Formula & Case & Method & Remark & Energetically favoured defect charge with the Fermi level at the VB edge of bixbyite-type In$_2$O$_3$ [e] & Ground-state defect charge q for ε$_F$ at the conduction-band minimum of In$_2$O$_3$ (bixbyite) [e] \\
\hline
O vacancy near the interface of amorphous Al$_2$O$_3$ on cubic bixbyite In$_2$O$_3$(001) & bixbyite In$_2$O$_3$, d = 7.2 Å from interface 2, 4 In neighbours & TASK & one site in one model; shallow levels aren't counted & 2 & 0.00 \\